Compound	System	Theory	Remark	Result
amorphous InGaZnO4 generated with a cooling rate of 270 K/ps	O atom (bonded to 2 In, 1 Ga and 1 Zn; 3.92 Å from the defect) at an O vacancy holding one H (charge +1; as H on metal; the missing O was bonded to 1 In and 2 Zn; nearest metals Zn at 1.8 Å, In at 2.2 Å, Zn at 2.3 Å, In at 2.8 Å and Ga at 3.1 Å)	HSE06 on r2SCAN geometries	such values missed their lab check; a learned potential made the glass; includes a lasting rearrangement of the glass	quadrupole coupling C_Q of ¹⁷O 2.55 MHz
amorphous In-Zn-O with In:Zn = 1:3	O atom (neighbours Zn at 1.97 Å (which has 4 O), Zn at 1.98 Å (4 O), In at 2.09 Å (5 O), Zn at 2.37 Å (4 O); 2.52 Å from the defect) at an O vacancy holding one H (charge +1; as H on metal; the missing O was bonded to 1 In and 3 Zn; nearest metals Zn at 1.9 Å, Zn at 2.0 Å, In at 2.3 Å, Zn at 2.4 Å and Zn at 3.1 Å)	HSE06 on r2SCAN geometries	such values missed their lab check; a learned potential made the glass	quadrupole coupling C_Q of ¹⁷O 4.00 MHz; field-gradient asymmetry η 0.71
amorphous indium gallium zinc oxide with an atomic ratio of In:Ga:Zn = 3:1:2	O atom (bonded to 1 In and 3 Zn; 2.92 Å from the defect) at interstitial H (charge +1; as a hydroxyl; nearest metals Zn at 2.3 Å, Zn at 2.5 Å, Zn at 2.5 Å, In at 2.6 Å and In at 2.7 Å)	r2SCAN meta-GGA	such values missed their lab check; a learned potential made the glass	quadrupole coupling C_Q of ¹⁷O 2.22 MHz; field-gradient asymmetry η 0.11
amorphous indium gallium zinc oxide with an atomic ratio of In:Ga:Zn = 2:1:1	O atom (bonded to 3 In at 2.05 to 2.09 Å), pristine structure from quench run 3	HSE06 on r2SCAN geometries	such values missed their lab check; a learned potential made the glass	quadrupole coupling C_Q of ¹⁷O 5.02 MHz
amorphous In-Zn oxide (In:Zn = 1:2)	O atom (bonded to 1 In and 3 Zn; 2.76 Å from the defect) at an O vacancy holding one H (charge +1; as H on metal; the missing O was bonded to 1 In and 3 Zn; nearest metals Zn at 1.6 Å, Zn at 2.3 Å, In at 2.3 Å, Zn at 2.9 Å and Zn at 3.6 Å)	HSE06 on r2SCAN geometries	such values missed their lab check; a learned potential made the glass; includes a lasting rearrangement of the glass	quadrupole coupling C_Q of ¹⁷O 2.27 MHz